V3TcB4 (space group Pmm2)
functional: r²SCAN
modulus of elasticity in shear: 228 GPa
elastic modulus (E): 547 GPa

Ca4ZrN4 (space group P-1)
functional: r²SCAN
modulus of elasticity in shear: 44 GPa
elastic modulus (E): 113 GPa